Calculations on monoclinic ordered Ta$_{5}$Mo$_{0.5}$W$_{0.5}$ (C2/m, monoclinic) with EAM (force field) yield a bulk modulus of 207 GPa.
Calculations on monoclinic C1 Mo1 V1 (P2/m, monoclinic) with DFT-LDA (remark: doubtful: it includes the strain energy of another functional's geometry) yield a mixing enthalpy with respect to P-3m1 CV$_{2}$ and P-3m1 CMo$_{2}$ of -27.52 meV atom⁻¹.